| formula | symmetry | system | method | remark | result | experimental value |
|---|---|---|---|---|---|---|
| CoAu2Cu3 | P2/m | under biaxial strain of -0.5% in the (001) plane | GGA-PBE | - | density of states within about 0.2 eV of the Fermi level 0.587 states/eV per atom; spin polarisation near the Fermi level -51.59 %; largest spin moment on one atom 1.649 μB; energy relative to the unstrained cell 0.677 meV/atom; mean in-plane stress, positive in tension -1.450 GPa | - |
| WCrTe4 | P-6m2 | under biaxial strain of -1.2% in the (0001) plane | rev-vdW-DF2 | doubtful: the run may have ended in a false, metastable or unconverged electronic or spin state | net moment 0.32 μB/atom | - |
| In4AlPAs4 | Cm | -3% biaxial strain in the (010) plane, other dimensions held | r2SCAN meta-GGA | - | calculated smallest direct gap 0.979 eV | - |
| Y4As2Se3 | P-6m2 | constrained to the Y4As2S3 lattice | GGA-PBEsol | - | calculated band gap 0.00 eV | - |
| ordered In0.5Al0.5Sb | P3m1 | - | PET-OMAD-S (machine-learned potential) | without LO-TO splitting | top optical phonon 297 cm-1 | - |
| SbNbAs2F2 | P-6m2 | - | rev-vdW-DF2 | - | volume 18.2 Å³/atom | - |
| ordered In0.5Ga0.5P | P3m1 | - | GGA-PBEsol | - | bulk modulus 73 GPa | - |
| cubic nickel(II) chromite | - | uniaxially strained by -2.25% along [001], zero transverse strain | DFT-LDA | - | net moment 0.57 μB/atom | unstrained NiCr2O4 (spinel, Fd-3m): saturation moment per atom = 0.0471 μB (4 K) |
| ScBN2 | Pmn21 | - | GGA-PBEsol | - | density 4.036 g/cm³; mean distance to the nearest neighbour 1.650 Å; lattice constant a 2.906 Å; lattice constant b 5.418 Å; lattice constant c 4.379 Å; mean distance from the Sc site to its 4 nearest neighbours 2.136 Å | - |
| ordered PtGe0.25Si0.75 | Pm | - | PW91 | - | volume 16.0 Å³/atom | - |
| Sr2CaGa3Si3H3 | R3 | - | PET-OMat-S+D3(BJ) (machine-learned potential) | - | elastic constant C44 48.27 GPa; Poisson's ratio (Hill average) 0.175; longitudinal speed of sound in a polycrystal 5.450 km/s; transverse speed of sound in a polycrystal 3.420 km/s; elastic Debye temperature 431.2 K | - |
| NbTaCSi | R3m | pressurized to 5 GPa | DFT-LDA | - | calculated band gap 0.00 eV | - |
| NiAu2O4 | I41/a | under biaxial strain of +1% in the (001) plane | GGA-PBE | doubtful | density of states within about 0.4 eV of the Fermi level 0.436 states/eV per atom | - |
| GeSb2S4 | - | free-standing 2D crystal | optB88-vdW | doubtful | ionization energy 5.21 eV | - |
| In3PAs2 | P3m1 | P3m1 chemical order, 33% hetero-pairs | PET-OMat-S (machine-learned potential) | - | volume 28.6 Å³/atom | - |
| Hf2TiIrSi4 | Pm | ε_[010] = -1.5%, uniaxial | r2SCAN meta-GGA | - | volume 15.5 Å³/atom | - |